Calculated properties

Within r2SCAN+D3(BJ), C4Cl3CoO4Pb (space group R3) is found to have a cell volume per atom of 20.1 Å^3/atom.
Pt3YGe (space group P4mm) was studied in rev-vdW-DF2, where its second-order elastic constant C33 equals 201.1 GPa, its second-order elastic constant C44 equals 29.40 GPa, its Hill-averaged Poisson ratio equals 0.332, its longitudinal acoustic velocity (polycrystalline average) equals 3.825 km s⁻¹, its speed of sound (shear waves, polycrystal) equals 1.919 km s⁻¹ and its θD^el equals 240.2 K.
Cu2Ti4W2Ta (space group C2/m) was studied in EAM (force field) (remark: doubtful: it relaxed to a cell whose proportions differ from the given one's by over 8%), where its lowest zone-center optical phonon frequency (negative if imaginary) equals 95.51 cm^-1.
Within PET-OMat-S+D3(BJ) (machine-learned potential), C20H13Br2Sb (space group P-1) (remark: doubtful: it relaxed to a cell whose proportions differ from the given one's by over 8%) is found to have a formation energy from the elements of 0.05 eV/atom.
Within MACE-MPA-0 (machine-learned potential), ordered AgGe0.5Si0.5Te2 (space group C2) (remark: doubtful: a label or description may not fit the structure that was computed) is found to have a ΔE vs. Fmm2 order of 9.608 meV per atom.
CuCo6Ti5 (space group Immm) was studied in LDA, where its mean density of states in a window of roughly ±0.4 eV centred on EF equals 0.932 states/eV per atom.
V2MgF12 (space group I-42d) was studied in r²SCAN, where its highest spin magnetic moment among all atomic sites equals 0.000 μB.
Within rVV10, Sb5Se2 (space group I4/mmm) is found to have a formation energy from the elements of 0.14 eV/atom.